Computed values

CsBSe2 (C2/c) by r²SCAN+rVV10 => average volume of cesium atoms by Bader partitioning 37.7 Å^3, average volume of boron atoms by Bader partitioning 6.9 Å^3, average volume of selenium atoms by Bader partitioning 34.8 Å^3
Hf2Zr4In3N3 (C2/c) by r²SCAN => average volume of hafnium atoms by Bader partitioning 14.9 Å^3, average volume of zirconium atoms by Bader partitioning 14.8 Å^3, average volume of indium atoms by Bader partitioning 26.8 Å^3, average volume of nitrogen atoms by Bader partitioning 12.4 Å^3
BaPt2GeSb (P21/m) by r²SCAN => average volume of barium atoms by Bader partitioning 24.4 Å^3, average volume of platinum atoms by Bader partitioning 24.3 Å^3, average volume of germanium atoms by Bader partitioning 17.3 Å^3, average volume of antimony atoms by Bader partitioning 22.9 Å^3
Ca2PdZn4Si3 (P-4m2) by r²SCAN => average volume of calcium atoms by Bader partitioning 13.7 Å^3, average volume of palladium atoms by Bader partitioning 21.2 Å^3, average volume of zinc atoms by Bader partitioning 15.7 Å^3, average volume of silicon atoms by Bader partitioning 22.0 Å^3
Fe2PdPt9 (P4/mmm) by r²SCAN => average volume of iron atoms by Bader partitioning 9.4 Å^3, average volume of palladium atoms by Bader partitioning 13.7 Å^3, average volume of platinum atoms by Bader partitioning 16.2 Å^3
Ag6BiCl12 (R-3) by r²SCAN+rVV10 => average volume of silver atoms by Bader partitioning 18.2 Å^3, average volume of bismuth atoms by Bader partitioning 19.4 Å^3, average volume of chlorine atoms by Bader partitioning 28.0 Å^3
Sr3Pt3Ga (C2/m) by r²SCAN => average volume of strontium atoms by Bader partitioning 19.7 Å^3, average volume of platinum atoms by Bader partitioning 32.8 Å^3, average volume of gallium atoms by Bader partitioning 16.5 Å^3
Ti2Ta4C3Sb3 (C2/c) by r²SCAN => average volume of titanium atoms by Bader partitioning 9.6 Å^3, average volume of tantalum atoms by Bader partitioning 13.5 Å^3, average volume of carbon atoms by Bader partitioning 12.6 Å^3, average volume of antimony atoms by Bader partitioning 25.0 Å^3
CaHfCl6 (P-31c) by r²SCAN+rVV10 => average volume of calcium atoms by Bader partitioning 13.1 Å^3, average volume of hafnium atoms by Bader partitioning 11.4 Å^3, average volume of chlorine atoms by Bader partitioning 32.7 Å^3
InTaSe4 (C2/m) by r²SCAN+rVV10 => average volume of indium atoms by Bader partitioning 16.4 Å^3, average volume of tantalum atoms by Bader partitioning 13.4 Å^3, average volume of selenium atoms by Bader partitioning 30.1 Å^3
Rh6Zn5B (Immm) by r²SCAN => average volume of rhodium atoms by Bader partitioning 15.5 Å^3, average volume of zinc atoms by Bader partitioning 10.4 Å^3, average volume of boron atoms by Bader partitioning 8.2 Å^3
ZnMn2(PO4)2·H2O (P21/c) by r²SCAN+U => average volume of zinc atoms by Bader partitioning 10.4 Å^3, average volume of manganese atoms by Bader partitioning 10.3 Å^3, average volume of hydrogen atoms by Bader partitioning 1.7 Å^3, average volume of phosphorus atoms by Bader partitioning 2.8 Å^3, average volume of oxygen atoms by Bader partitioning 14.8 Å^3
KAgCu2Te2 (C2/m) by r²SCAN+rVV10 => average volume of potassium atoms by Bader partitioning 22.0 Å^3, average volume of silver atoms by Bader partitioning 20.5 Å^3, average volume of copper atoms by Bader partitioning 13.6 Å^3, average volume of tellurium atoms by Bader partitioning 37.5 Å^3
Ca(SH)Cl (C2/m) by r²SCAN+rVV10 => average volume of calcium atoms by Bader partitioning 13.5 Å^3, average volume of hydrogen atoms by Bader partitioning 7.0 Å^3, average volume of sulfur atoms by Bader partitioning 33.8 Å^3, average volume of chlorine atoms by Bader partitioning 35.7 Å^3
Y2Ni4InSn3 (P-4m2) by r²SCAN => average volume of yttrium atoms by Bader partitioning 16.7 Å^3, average volume of nickel atoms by Bader partitioning 16.9 Å^3, average volume of indium atoms by Bader partitioning 20.6 Å^3, average volume of tin atoms by Bader partitioning 23.0 Å^3
SrHf2Pt2 (I4/mmm) by r²SCAN => average volume of strontium atoms by Bader partitioning 19.2 Å^3, average volume of hafnium atoms by Bader partitioning 16.3 Å^3, average volume of platinum atoms by Bader partitioning 32.5 Å^3